Computed values

Calculations on single hydrogen atom at an oxygen vacancy site in amorphous In-Ga-Zn oxide, cation ratio In:Ga:Zn = 3:1:1 (mean over sites, Fermi level at the conduction band minimum, against ½O2 and ½H2) with hybrid DFT (HSE06) (remark: a learned potential made the glass; not checked against measurements) yield a formation energy (charge +1) of 2.67 eV. Calculations on the reaction Si-N + H2 → Si-H + H-N of one molecule with one Si-N bond in amorphous-phase Si2N2O (at one 1.73 Å bond picked as typical, with the attacked Si bonded to 1 O and 3 N, and the leaving N to 3 Si at angles of 86° and 119° to the bond) with r2SCAN+rVV10 (remark: a learned potential made the glass; other bonds change too; the highest of 3 saddles; rough, as the saddle's unstable mode wasn't resolved; the attacked bond doesn't fully break) yield a zero-point correction to the transition-state energy (relative to the free gas and the empty glass) of 0.27 eV. With ωB97M-V/SMD//B3LYP-D4, we obtain for the first transition state in the aqueous cleavage of the Si-N bond of Si(OSiH3)2(NH2)-NHSiH3 (a cluster model of silicon oxynitride) by water (helped by H3PO4) (3 further explicit waters, etchant at 1 mol/L, associative path; at this point: Si-O forms) a Si-N Wiberg bond order (bond to the leaving group) of 0.84, an intrinsic atomic orbital charge on the central Si of 1.85 e, an intrinsic atomic orbital charge on the leaving N of -1.18 e and a Si-O Wiberg bond order (forming bond) of 0.15. With DFT (r2SCAN), we obtain for Mg_C in 4H-SiC (4H polytype, quasi-cubic (k) C site, neutral, Mg relaxed off the site, like an interstitial beside a vacancy) a displacement of Mg from the lattice site of 1.36 Å. With r2SCAN+rVV10, we obtain for an epitaxial Ag film lattice-matched in plane to the bare TiN(100) substrate (1 monolayer) a work function of 4.87 eV, a shortest distance from the first layer to substrate N of 2.48 Å, a Bader charge per atom of the first layer of -0.09 e, a magnitude of the top layer's Hirshfeld spin moment per atom of 0.00 μB and a top layer's d-band centre relative to the Fermi level of -3.84 eV. With ωB97M-V//ωB97X-D3(BJ), we obtain for the reaction Pt(O2CH)(g) + e⁻ → Pt⁻(g) + O2CH(g) (remark: not checked against measurements) a thermochemical threshold energy at 0 K of 1.38 eV. With scalar-relativistic r2SCAN, we obtain for an isolated system of one neutral sulfur atom and one neutral potassium atom (lowest electronic state found, relative to the separate atoms) (remark: not checked against measurements) an interaction energy (1 Å apart) of 83.24 eV, an interaction energy (1.1 Å apart) of 53.04 eV, an interaction energy (1.2 Å apart) of 34.32 eV, an interaction energy (1.3 Å apart) of 22.75 eV, an interaction energy (1.4 Å apart) of 15.54 eV and an interaction energy (1.5 Å apart) of 10.52 eV. With r2SCAN + harmonic transition-state theory, we obtain for a Si dangling bond (backed by three Si, a model of the Pb1 centre) near the interface of Si4O5N2 layer on Si(001) (1.0 Å into the Si from interface 2, total charge 0, reaction: Si-H → bare Si + H in a nearby bond) (remark: one path at one site in one model; only H's modes are counted; no tunnelling; the same calculation in HSE06 missed its lab check) a kinetic isotope effect on the forward rate, hydrogen over deuterium (at 125 °C) of 2.0 and a kinetic isotope effect on the forward rate, hydrogen over deuterium (at 400 °C) of 1.7. With DD-RSH-CAM, we obtain for Al_i in tetragonal perovskite BaTiO3 (remark: the perfect host is probably unstable at 0 K; a lower state may be missing; this method missed its lab check on levels) a zero phonon line (hole capture at charge +2) of 4.05 eV, a relaxation energy (hole capture at charge +2) of 1.32 eV, a mean phonon energy (hole capture at charge +2) of 88 meV, a lower bound on the Huang Rhys factor (hole capture at charge +2) of 15.0, a classical barrier to nonradiative capture (hole capture at charge +2) of 1.42 eV and an emission peak if radiative (hole capture at charge +2) of 2.73 eV. With hybrid DFT (HSE06), we obtain for Ir_C in diamond (C) (in its lowest form at each charge) a transition level above the valence band top at a hydrostatic volume change of -1.5% (0/-1) of 4.337 eV, a transition level above the valence band top at a hydrostatic volume change of +1.5% (0/-1) of 4.301 eV, a transition level above the valence band top at -2% biaxial strain in the (001) plane in the most favourable orientation (0/-1) of 4.180 eV, a transition level above the valence band top at -1% strain under uniaxial stress along [110] in the most favourable orientation (0/-1) of 4.258 eV and a transition level above the valence band top at +1% strain under uniaxial stress along [110] in the most favourable orientation (0/-1) of 4.214 eV. Calculations on the gas-phase dissociative electron attachment e⁻ + RhBr4 → RhBr3 + Br⁻ with PBE0-D3(BJ)//ωB97X-D3(BJ) (remark: not checked against measurements; a ground state's spin is unsure) yield a thermochemical threshold energy at 0 K of -1.47 eV. Calculations on a freestanding 3.05-nm-thick (110)-oriented thin film of cubic Ag in Fm-3m (21 atomic layers) with DFT (r2SCAN) (remark: not checked against measurements) yield an excess energy over the bulk crystal (0 K) of 0.075 eV/atom and an excess energy per nominal surface area (0 K) of 1.06 J/m². With PBEsol ΔSCF on r2SCAN+rVV10 geometries, we obtain for an O atom (bonded to H and C, and to Hf of the surface; donating an H bond to F) of intact adsorbed iPrOH on fluorinated monoclinic HfO2(-111), with 18.3 F per nm² (coverage 0.76 per nm²) (remark: its lab check passed, but had no case like this; the surface is metastable, as it has a lower form; a bond of the surface opens) a core-level O 1s binding energy (from the vacuum level of the adsorbate-free surface, calibrated to one measured line) of 539.51 eV and a core-level O 1s binding-energy shift (relative to the substrate's own line) of 1.68 eV. Calculations on a surface Si atom (bonded to 3 Si, and to Ru of the adsorbate; 1.3 Å below the adsorbate-free surface's top heavy atom; one of 2 alike) beside the adsorbed product of the step Si-H* + RuCp2 → Si-Ru(C5H5)* + CpH on hydrogen-passivated Si(100)-2×1 surface with a single H on every dimer atom (coverage 0.85 per nm²) with HSE06 ΔSCF on r2SCAN+rVV10 geometries (remark: its lab check passed, but had no case like this; the product may have lower forms) yield a core-level Si 2p3/2 binding energy (from the vacuum level of the adsorbate-free surface, calibrated to one measured line) of 103.63 eV and a core-level Si 2p3/2 binding-energy shift (relative to the substrate's own line) of -0.28 eV. With ωB97M-V//PBE0-D3(BJ), we obtain for the gas-phase reaction BF3(PMe3) → BF3 + PMe3 (remark: this method missed its lab check) a bond dissociation enthalpy at 298 K of 63.4 kJ/mol, a Gibbs energy of reaction at 298 K and 1 bar of 18 kJ/mol, a Gibbs energy of reaction at 500 K and 1 bar of -15 kJ/mol and a Gibbs energy of reaction at 700 K and 1 bar of -47 kJ/mol. With PBE0-D3(BJ)/SMD//B3LYP-D4 with no outer waters, we obtain for the aqueous conversion of [TeF4(H2O)] (distorted square pyramidal, singlet) to [TeF4(H2O)2] (octahedral, singlet) (balanced by liquid water) (remark: not checked against measurements) a standard Gibbs energy change at 25 °C of 12.4 kJ/mol. Calculations on the reaction Ru(EtCp)2 → C14H17Ru* + H* (by C-H scission; Ru(EtCp)2 = bis(ethylcyclopentadienyl)ruthenium) at a full inhibitor layer of acetylacetone (enol) (bound by Hacac → C5H7O2* + ½ H2; 2.7 per nm²), less one molecule per cell, on bare W(110) surface (1.48 nm² cell) with optB88-vdW//r2SCAN+rVV10 (remark: not checked against measurements; a spectator ligand has slipped on or left its metal) yield a transition-state energy (relative to the separated reactants) of -0.75 eV, an activation barrier (from the adsorbed state) of 0.60 eV, a shift of the transition-state energy by the inhibitor (inhibited less uninhibited surface, each at its best site) of 2.37 eV and a reaction energy (from the separated reactants to the adsorbed products) of -1.61 eV. Calculations on an O atom (bonded to 3 In and 1 Ga; 2.78 Å from the defect) at an O vacancy holding one H (charge +1; as H on metal; the missing O was bonded to 3 In and 1 Ga; nearest metals Ga at 1.7 Å, In at 2.2 Å, In at 2.5 Å, Ga at 3.3 Å and In at 3.4 Å) in amorphous ternary oxide containing indium and gallium in a mole ratio of 3 to 1 with HSE06 on r2SCAN geometries (remark: such values missed their lab check; a learned potential made the glass) yield a quadrupole coupling C_Q of ¹⁷O of 3.78 MHz. Calculations on MoO2Cl on Si/Mo(110) at an Si precoverage of 16.9 atoms/nm² (1.12 nm² cell) with rev-vdW-DF2 (remark: this method missed its lab check on clean surfaces; an adsorbed state may be short-lived) yield a change in adsorption energy from the clean surface (positive if weaker) of 1.76 eV. With r2SCAN+rVV10, we obtain for an O vacancy near the interface of SiO2 on Si-strained Si0.75Ge0.25(001) (2.0 Å into the amorphous SiO2 from interface 1, total charge 0, reaction: Si-Si + H2 → Si-H + H-Si) (remark: one path at one site in one model; may include a change elsewhere in the stack; the reactants have a lower arrangement; not checked against measurements) a forward barrier of 1.81 eV and a reaction energy (final less initial state) of -0.51 eV. With r2SCAN+rVV10, we obtain for structurally rearranged fluorine-bearing amorphous Al2O3 that has adsorbed 5.4 HF molecules per square nanometer (1.11 nm² cell) (remark: a rebuilt layer, which a real surface needn't reach; from a provisional projection; one patch of a glass that a learned potential made) a mean H-O ICOHP (added H bonded to 1 O) of -8.85 eV and a mean H-O bond order ICOBI (added H bonded to 1 O) of 0.72. With rev-vdW-DF2, we obtain for SiHN(C(CH3)(NCH3))(CH3) adsorbed on Sc/Si-terminated ScSi(010) (axes c < a < b) (remark: the program warned about an electronic state) a net Bader charge on the adsorbate of -0.99 e, a work function change on adsorption (one adsorbate per 1.16 nm²) of -0.42 eV and a highest harmonic wavenumber of the adsorbate of 3077 cm-1. With DFT (r2SCAN), we obtain for an O atom (bonded to 3 Ga; 3.42 Å from the defect) at interstitial H (charge -1; as a hydroxyl; nearest metals Ga at 2.6 Å, Ga at 2.6 Å, Ga at 2.7 Å, Ga at 2.8 Å and Ga at 2.8 Å) in amorphous ternary oxide containing indium and gallium in a mole ratio of 1 to 5 (remark: such values missed their lab check; a learned potential made the glass; metals trap two of the electrons, and in HSE06 such forms are almost never as stable as charge +1; includes a lasting rearrangement of the glass) a quadrupole coupling C_Q of ¹⁷O of 4.56 MHz and a field-gradient asymmetry η of 0.34. With hybrid DFT (HSE06), we obtain for As on Ga's site with added H near the interface of Al2O3 on As-terminated In0.5Ga0.5As(001) (8.3 Å into the In0.5Ga0.5As from interface 1, the upper As-terminated (001) face of In0.5Ga0.5As against Al2O3) (remark: one site in one model; shallow levels aren't counted; the passivant doesn't stay bonded at the defect) a stable charge across the gap of In0.5Ga0.5As of 1 e. Calculations on an interstitial K atom in organosilicate glass (SiCOH) with CH3:Si = 1:1 (Fermi level at mid-gap) with HSE06 on r2SCAN geometries (remark: not checked against measurements; the glass is a bond-switching model) yield a most stable charge state of 1 e. With ωB97M-V//ωB97X-D3(BJ), we obtain for the gas-phase dissociative ionization e⁻ + C2F3Br → CFBrCF + F⁺ + 2 e⁻ (parent molecule: bromotrifluoroethylene) a thermochemical threshold energy at 0 K of 22.90 eV. Calculations on an isolated system of one neutral technetium atom and one neutral cesium atom (lowest electronic state found, relative to the separate atoms) with scalar-relativistic LDA (remark: not checked against measurements) yield an interaction energy (0.8 Å apart) of 649.4 eV, an interaction energy (0.9 Å apart) of 412.0 eV, an interaction energy (1 Å apart) of 267.3 eV, an interaction energy (1.1 Å apart) of 173.4 eV, an interaction energy (1.2 Å apart) of 113.8 eV and an interaction energy (1.3 Å apart) of 74.22 eV. Calculations on H2O adsorbed on a full inhibitor layer of butanal (bound by butanal → C4H7O* + ½ H2; 3.8 per nm²) on bare Ru(0001) surface (1.57 nm² cell) with r2SCAN+rVV10 (remark: includes a rearrangement of the surface) yield a change in the cell's dipole moment on adsorption (positive if its positive end points outward) of 0.05 e Å, a change in work function on adsorption of -0.06 eV, a zero-point correction to the adsorption energy of 0.11 eV and a harmonic entropy of adsorption (250 °C, 1 bar) of -159 J/(mol K). Calculations on an O atom (bonded to 3 In and 1 Zn; 2.82 Å from the defect) at an O vacancy (charge +2; the missing O was bonded to 3 In; nearest metals In at 2.2 Å, In at 2.4 Å, In at 2.6 Å, In at 3.2 Å and Zn at 3.3 Å) in amorphous In-Zn oxide (In:Zn = 2:1) with LAK on r2SCAN geometries (remark: such values missed their lab check; a learned potential made the glass; the sign means little, as η is near 1) yield a quadrupole coupling C_Q of ¹⁷O of -2.57 MHz. With rev-vdW-DF2, we obtain for the SiHI/TiSi2(021) adsorption system (C49 phase, Si outermost layer, axes ordered a < c < b) a shortest bond from adsorbate Si to surface Si of 2.39 Å, a Si-H bond length within the adsorbate of 1.50 Å and a Si-I bond length within the adsorbate of 2.52 Å. Calculations on a zinc adatom on nickel (111) with transition-state theory on RPBE (remark: the same calculation in r2SCAN+rVV10 missed its lab check on barriers; only a scale, as the barrier is under 3 kT) yield a rate per path of hopping in the easiest direction (25 °C) of 1.7e+11 s⁻¹, a rate per path of hopping in the easiest direction (100 °C) of 2.6e+11 s⁻¹, a rate per path of hopping in the easiest direction (250 °C) of 4.3e+11 s⁻¹ and a rate per path of hopping in the easiest direction (400 °C) of 5.6e+11 s⁻¹. With TASK, we obtain for an O vacancy near the SiO2/Si(001) interface (model 3) (2.7 Å into the amorphous SiO2 from interface 1, at a site bonded to 2 Si) (remark: one site in one model; not converged with the cell's size; the same calculation in HSE06 missed its lab check) an effective correlation energy U (charge +1) of -3.60 eV.